DFT results

1. InGaZnO₄ in the amorphous state, O atom (bonded to 3 In and 1 Ga at 1.91 to 2.22 Å), quenched sample no. 4, free of defects: r²SCAN with semicore states (remark: such values missed their lab check; a learned potential made the glass) ¹⁷O NMR quadrupolar coupling parameter C_Q 1.97 MHz
2. N,N'-dimethylacetamidinate (Me-amd) dissociation Al(Me-amd)I2* → AlI₂* + Me-amd* on Al/Ir-terminated IrAl(110), Me-amd: N,N'-dimethylacetamidinate: harmonic transition-state theory on optB88-vdW//rev-vdW-DF2 (remark: the same calculation in rev-vdW-DF2 missed its lab check on barriers; an adsorbate has partly split) base-10 logarithm of the forward reaction rate constant in s⁻¹ at 200 °C 9.7, base-10 logarithm of the forward reaction rate constant in s⁻¹ at 300 °C 10.5, base-10 logarithm of the forward reaction rate constant in s⁻¹ at 400 °C 10.9
3. Al₃Pd₂ (space group P3̄m1), off-center O on the Pd site: PBEsol (remark: not checked against measurements) formation energy above that of the most favorable O site, at the Pd-rich extreme where the formation energy of a native defect falls to zero 0.00 eV, formation energy above that of the most favorable O site, at the Al-rich extreme where the formation energy of a native defect falls to zero 0.00 eV, formation energy relative to the most stable O site, at the midpoint of the chemical potential range 0.00 eV
4. Ti₅Si₃ (pentatitanium trisilicide) (space group P6₃/mcm), oxygen in an interstitial position (Oᵢ), in equilibrium with O₂ at 1 bar, compound phases excluded: r²SCAN+rVV10 on rescaled r²SCAN geometries (remark: not checked against measurements; beyond the dilute limit, so only a formal value) log₁₀ solubility of O (O/host atomic ratio) at 100 °C 73.8, log₁₀ solubility of O (O/host atomic ratio) at 400 °C 38.6, log₁₀ solubility of O (O/host atomic ratio) at 800 °C 22.3
5. Co(0001) with 1.2 Cl per nm² on its terrace, etch step *CoCl + *Cl → CoCl2(g) (the Co is an adatom, and takes Cl from the terrace), 0.84 nm² cell: r²SCAN+rVV10 zero-point-energy contribution to the activation barrier -0.02 eV
6. bare RuAl(110), recoil ejection of Al from the surface, kick along the outward normal to the Al atom, which has 6 Al-Ru and 4 Al-Al bonds to the surface and lies 0.01 Å below the highest atom, 1.00 nm² cell at 0 K, one trajectory after a recoil of 7.821 eV: r²SCAN molecular dynamics local magnetic moment in the atomic spheres of the Al at 67.28 fs 0.00 μB, local magnetic moment in the atomic spheres of the Al at 80.96 fs 0.00 μB, local magnetic moment in the atomic spheres of the Al at 100.01 fs 0.00 μB
7. amorphous In-Ga-Zn oxide (In:Ga:Zn = 5:1:3), Zn atom (bonded to 4 O at 1.91 to 2.20 Å), defect-free, quenched sample 1: r²SCAN with semicore states (remark: such values missed their lab check; a learned potential made the glass) C_Q(⁶⁷Zn) 33.1 MHz
8. a free-standing (11-20) film of 10 cation layers cut from wurtzite (P63mc) ZnO, with 4 H2O taken up on each face per 29 Å² cell: one-shot HSE06 on r²SCAN+rVV10 orbitals and geometries (remark: not checked against measurements; some molecules are loosely bound and turn easily; sensitive to the arrangement of H; the k-mesh can miss a band edge) ionisation potential averaged over the two faces 7.51 eV, electron affinity E_vac − E_C (avg. of both sides) 4.54 eV, theoretical E_gap (counting any surface states) 2.97 eV